Simulation summary

formula	space group	system	functional	remark	result
Nb14RuPt	Cmmm	neutral H interstitial, 32-atom cell	DFT (PBEsol)	-	electronic density of states near the Fermi level (within about 0.4 eV) 0.870 states/eV per atom
(100) SnCrO4 surface	I-4m2	d_slab = 5.7 Å	r2SCAN+rVV10	doubtful: it includes the strain energy of another functional's geometry	E_surf 1.08 J/m²